Simulation summary

Ag3PtAu2 (C2) by optB88-vdW (remark: doubtful: it includes the strain energy of another functional's geometry) => enthalpy of mixing ΔH<sub>mix</sub> from the C2/c end members Ag<sub>2</sub>Au and Pt<sub>2</sub>Au -18.36 meV/atom